1. rhombohedral BaAlF6 (barium aluminum fluoride) [R-3m]: r2SCAN meta-GGA DOS at the Fermi level 0.45 per eV per atom